Within DFT (PBEsol), HfZn (210) (Pm-3m, No. 221) is found to have a surface energy of 2.14 J/m2.

Ca2Pt2O7 (Fd-3m, No. 227) was studied in DFT (r2SCAN), where its largest atomic moment equals 0.30 μB, its magnetisation equals 0.17 T, its size of the spin polarisation at Fermi level equals 76 % and its lead of parallel spins over the best other order equals 13 meV per magnetic atom.

Within an estimate of Ce³⁺'s light (r2SCAN+U ΔSCF and a learned potential's force constants), La3AlO6 (Cmc2_1, No. 36) is found to have an estimated Stokes shift of Ce³⁺ of 0.53 eV and an estimated width of each of Ce³⁺'s two emission bands at 300 K of 301 meV.

Sr4Hf3Si(BO3)8 (R-3) was studied in hybrid DFT (HSE06), where its calculated band gap equals 6.86 eV.

Within r2SCAN+rVV10, B2SO6 (I4/m, No. 87) is found to have a magnetic moment of 0.00 μB/atom.

Within DFT (r2SCAN), ScHfZn4 (F-43m, No. 216) is found to have a bulk modulus of 105 GPa.

RaSnO3 (P6_3/mmc, No. 194) was studied in r2SCAN+rVV10, where its volume equals 15.5 Å³/atom.

Within DFT (r2SCAN), Ni4Al7Se2 (R-3m, No. 166) is found to have a density of 4.54 g/cm³, an energy above competing phases of 126 meV/atom, a cohesive energy of 4.37 eV/atom and a states at Fermi level of 0.39 per eV per atom.

PbSc16Si15O56 (R-3m) was studied in DFT (r2SCAN), where its formation energy equals -3.27 eV/atom.

RbPtGa4Ge2 (P4/mmm, No. 123) was studied in r2SCAN+rVV10, where its formation energy equals -0.30 eV/atom.

Within r2SCAN+U, Ca7YCr7SiO32 (I222, No. 23) (remark: the magnetic order is undecided) is found to have a largest atomic moment of 0.19 μB, a magnetisation of 0.02 T and a lead of parallel spins over the best other order of 0.0 meV per magnetic atom.

Within DFT (r2SCAN), TaSi4N7 (F-43m, No. 216) is found to have a volume of 11.3 Å³/atom.

BaCo2Si2 (P2_1/c, No. 14) was studied in DFT (r2SCAN), where its volume equals 18.1 Å³/atom.

BaCrO3 (Pnma, No. 62) was studied in DFT (r2SCAN) (remark: the magnetic order is undecided), where its largest atomic moment equals 1.52 μB, its magnetisation equals 0.29 T and its lead of parallel spins over the best other order equals 0.0 meV per magnetic atom.

LiMnSe2 (I-42d, No. 122) was studied in DFT (r2SCAN), where its volume equals 23.8 Å³/atom.

BiTi2O4 (C2/m, No. 12) was studied in DFT (r2SCAN), where its largest atomic moment equals 0.20 μB, its magnetisation equals 0.01 T, its size of the spin polarisation at Fermi level equals 43 % and its lead of parallel spins over the best other order equals -13 meV per magnetic atom.

Within DFT (r2SCAN), Zr3Ta8C7 (R-3m, No. 166) (NM calculation) is found to have a volume of 13.7 Å³/atom.

NaAu2In3 (Cmcm, No. 63) was studied in DFT (r2SCAN), where its volume equals 22.6 Å³/atom.

Within DFT (r2SCAN), TiW2N4 (Pnnm, No. 58) is found to have a formation energy of -1.03 eV/atom.

Within r2SCAN+U, CuCoO2 delafossite (NM calculation) is found to have a calculated band gap of 1.69 eV.

CaBi7V8O32 (P1, No. 1) was studied in DFT (r2SCAN), where its formation energy equals -2.17 eV/atom.

Within r2SCAN+rVV10, ordered HfTe0.5S1.5 (P-3m1, No. 164) is found to have a formation energy of -1.58 eV/atom.

SmGaN (P4/nmm) was studied in DFT (r2SCAN) (remark: 4f moments left out), where its magnetic moment equals 0.00 μB/atom.

Within DFT (LDA), Mo6NiZn3N2 (P2_1, No. 4) (compare: mixture) is found to have a volume in LDA of 12.24 Å³ per atom and a formation energy in LDA of -0.361 eV per atom.

Within DFT (r2SCAN), Li2Mg5Ga4Te12 (P1) is found to have a density of 4.12 g/cm³, an energy above competing phases of 48 meV/atom and a cohesive energy of 2.95 eV/atom.

Within r2SCAN+rVV10, RaAg2GeS4 (Ama2, No. 40) is found to have a formation energy of -0.89 eV/atom.

PdV2O6 (Pbam, No. 55) (NM calculation) was studied in r2SCAN+U+rVV10, where its volume equals 12.9 Å³/atom.

A He interstitial in KGa2Mo6N9 (P-6c2, No. 188) was studied in DFT (r2SCAN), where its binding energy of one added He atom equals -0.12 eV, its volume that one added He atom takes up equals 0.7 Å³ and its change of the cell's net moment with one He atom added equals 0.00 μB.

TiB (Cmcm) was studied in DFT (r2SCAN), where its shear modulus equals 203 GPa and its Young's modulus equals 463 GPa. Experiment gives TiB (phase not stated) a Young's modulus of 371 GPa (reinforcing phase in titanium alloy).

Within r2SCAN+rVV10, InS (R3m, No. 160) is found to have a bulk modulus of 31 GPa.

Within DFT (r2SCAN), Fe15Pd44B (P4/m, No. 83) is found to have a largest atomic moment of 3.57 μB, a magnetisation of 0.89 T, a size of the spin polarisation at Fermi level of 40 % and a lead of parallel spins over the best other order of 20 meV per magnetic atom.

Within r2SCAN+rVV10, RbVN2 (C2/c) is found to have a formation energy of -0.96 eV/atom.